When Co$_{7}$Fe$_{2}$Pt$_{3}$ (space group C2/m) is calculated with r²SCAN+rVV10, the net moment is 1.73 μB/atom. We ran PBEsol on Pd3Ag2Pb (space group Cmmm) and found that its energy of formation is -0.16 eV/atom. When AlLi$_{2}$ (space group Cmcm) is calculated with HSE06, the computed band gap is 0.00 eV. When NO$_{2}$ScZr (space group Imma) is calculated with MACE-MPA-0 (machine-learned potential) (remark: without LO-TO splitting), the top optical phonon is 710 cm-1. When CoNi$_{3}$TaZr (space group R3m) is calculated with r2SCAN, the density of states within about 0.4 eV of the Fermi level is 1.038 states/eV per atom. We ran r2SCAN on Ti3MoSi4 (space group Pmmm) (+1.5% biaxial strain in the (001) plane) and found that its lattice constant a is 3.575 Å, its lattice constant b is 4.416 Å, its lattice constant c is 7.408 Å, its density is 4.996 g/cm³, its mean distance to the nearest neighbour is 2.569 Å and its shortest distance from Ti to its first shell of neighbours is 2.564 Å. We ran r2SCAN on Au$_{3}$BaSr (space group Amm2) (4 GPa) and found that its lattice constant a is 4.646 Å, its lattice constant b is 4.028 Å, its lattice constant c is 28.77 Å, its density is 10.07 g/cm³, its mean distance to the nearest neighbour is 2.963 Å and its shortest distance from Au to its first shell of neighbours is 2.677 Å. We ran r2SCAN on As1 Rb1 S3 (space group Immm, #71) (on the lattice of CsAsS3) and found that its mean electron mass is 1.38 m_e.